compound	space group	method	root-mean-square displacement of Bi along one axis at 298 K [angstrom]	root-mean-square displacement of Te along one axis at 298 K [angstrom]
BiTe	No. 164	r2SCAN+rVV10	0.122	0.108